Calculated properties

PBE0-D3(BJ)//ωB97X-D3(BJ) predicts that gaseous nBu (name: butyl radical) (remark: not checked against measurements; the ion is at best metastable) has an anion vertical detachment energy of 0.28 eV. B2GP-PLYP-D3(BJ)//ωB97X-D3(BJ) predicts that gaseous TiI2 (name: titanium diiodide) (remark: not checked against measurements; a ground state's spin is unsure; probably a little low, as the bonds to iodine come out too short) has an anion vertical detachment energy of 1.66 eV. PBE0-D3(BJ)//ωB97X-D3(BJ) gives gaseous ReH3 (name: rhenium trihydride) (remark: not checked against measurements; the ion may have a lower form) an anion vertical detachment energy of 1.23 eV. ωB97M-V//ωB97X-D3(BJ) gives gaseous RhCl(CO) (name: carbonylchlororhodium) (remark: not checked against measurements) an anion vertical detachment energy of 2.92 eV.